Calculated properties

## amorphous SiO2 with 4.1 OH per nm², reaction O-H* + AlMe2(OiPr) → O-AlMe2* + iPrOH (AlMe2(OiPr) = isopropoxodimethylaluminium) at a full inhibitor layer of bis(dimethylamino)dimethylsilane (bound by SiMe2(NMe2)2 + H* → SiC4H12N* + C2H7N; 2.1 per nm²), less one molecule per cell,, 1.45 nm² cell, gas at 10 Pa
transition-state theory on rev-vdW-DF2//r2SCAN+rVV10 results
remark: not checked against measurements; one patch of a glass that a learned potential made; the reference layer relaxed to a lower form; the slab has a lower form; with estimated vibrations
log10(net TOF / s⁻¹) at 150 °C, without competing reactions: 2.8
log10(net TOF / s⁻¹) at 250 °C, without competing reactions: 3.4
log10(net TOF / s⁻¹) at 350 °C, without competing reactions: 2.9